Calculations on an O atom (bonded to 2 In and 2 Zn at 1.99 to 2.15 Å) in a-InGaZnO4 cooled at a rate of 3 × 10¹² K/s (quenched sample no. 7, free of defects) with r2SCAN meta-GGA (remark: such values missed their lab check; a learned potential made the glass) yield a quadrupole coupling C_Q of ¹⁷O of 2.63 MHz and a field-gradient asymmetry η of 0.16.